- ditantalum pentoxide (Ta2O5) in Cmmm, no. 65, P2/m starting geometry: HSE06 formation energy -2.94 eV/atom [measured: Ta2O5 (phase not stated): formation enthalpy -489 kcal/mol (298 K)]